DFT results

| formula | space group | system | functional | result |
|---|---|---|---|---|
| MgCoFe2B | P4/mmm | - | DFT (PBEsol) | volume 11 Å³ per atom |
| Lu2Cu2SrPbS6 | Amm2 | in the Lu2Cu2SrPbSe6 lattice | HISS | theoretical band gap 2.9 eV |
| TiCuB | Cmcm | - | r²SCAN-L | formation energy -0.6 eV per atom |
| Be3Zn4S5Se2 | R3m | +6.75% shear deformation between [1-100] and [0001] | DFT (PBEsol) | theoretical smallest direct gap 2.524 eV |
| Rb2NaNF6 | Fm-3m | - | r²SCAN+rVV10 | formation energy -1.8 eV per atom |
| Lu3O4Br | P4/mmm | - | r2SCAN meta-GGA | theoretical band gap 1.5 eV |
| Sc8AsPBi6 | Immm | (100) plane strained biaxially by -0.5% | DFT (PBEsol) | density of states within about 0.4 eV of the Fermi level 0.282 states/eV per atom; energy relative to the unstrained cell 0.518 meV/atom; mean in-plane stress, positive in tension -0.659 GPa |
| LuSc3C3 | Cc | - | r²SCAN+SOC | theoretical band gap 0.6 eV |
| Sr2YFeO6 | Fm-3m | - | DFT (PBEsol) | bulk modulus 153 GPa |
| V3NbMn4 | Pmmm | - | DFT (PBEsol) | density 8.014 g/cm³; mean distance to the nearest neighbour 2.456 Å; lattice constant a 2.891 Å; lattice constant b 4.086 Å; lattice constant c 8.164 Å; mean distance from the V site to its first shell of neighbours 2.623 Å |
| IrPTe | Pmn21 | - | r2SCAN meta-GGA | bulk modulus 159 GPa |
| Hg3Zn4S3Te4 | R3m | - | PET-OMat-S (machine-learned potential) | shear modulus (Hill average) 16.97 GPa; Young's modulus (Hill average) 44.95 GPa; elastic constant C11 62.35 GPa; elastic constant C12 27.82 GPa; elastic constant C13 30.09 GPa; elastic constant C33 87.89 GPa |